Calculated properties

InGaAl₂N₄ in P3m1 | PET-MAD-S 1.6 (machine-learned potential) | cell volume per atom: 11.9 Å³ per atom